DFT results

When ordered AlTe0.5Se0.5 in #160 is calculated with PBE+D3(BJ)+SOC, the me* is 0.36 m_0. We ran DFT (PBEsol) on SrTiO3 in P4/mbm and found that its formation enthalpy is -3.3 eV/atom. Experiment gives SrTiO3 (Pm-3m) a formation enthalpy of -1672.4 kJ/mol, or -3.4666 eV/atom (298 K).